DFT results

Task: estimate the DFT-PBEsol result for the (110) facet of VRuCoGa [P4mm] (thickness t = 8.4 Å).
Answer: density of states within about 0.2 eV of the Fermi level 0.567 states/eV per atom, largest spin moment on one atom 0.000 μB and spin polarisation near the Fermi level 0.76 %

Task: estimate the r2SCAN+D3(BJ) result for a sheet of Ni3GaTe2 [P63/mmc] (1 layer).
Answer: density of states within about 0.2 eV of the Fermi level 0.573 states/eV per atom

Task: estimate the DFT-r2SCAN result for the (100) facet of LaInO [P4/nmm] (thickness t = 6.1 Å) (remark: doubtful).
Answer: density of states within about 0.2 eV of the Fermi level 0.500 states/eV per atom

Task: estimate the DFT-HSE06 result for the (10-10) facet of D019 Ti3Sn [P6_3/mmc] (thickness t = 15.2 Å).
Answer: density of states within about 0.2 eV of the Fermi level 0.801 states/eV per atom

Q: What does HSEsol give for Pd3Au4 [Immm]?
A: The density of states within about 0.2 eV of the Fermi level is 0.244 states/eV per atom.

Task: estimate the r2SCAN+SOC result for the (311) facet of blue gold (AuIn2) (thickness t = 11.8 Å).
Answer: density of states within about 0.2 eV of the Fermi level 0.431 states/eV per atom

Q: What does DFT-PBEsol give for DyNi2P2 [I4/mmm]?
A: The density of states within about 0.2 eV of the Fermi level is 1.652 states/eV per atom, the spin polarisation near the Fermi level is -77.77 % and the largest spin moment on one atom is 4.629 μB.

Q: What does DFT (LDA) give for the (001) facet of Ni6AuZn5 [P2/m] (thickness t = 18.7 Å)?
A: The density of states within about 0.2 eV of the Fermi level is 0.420 states/eV per atom.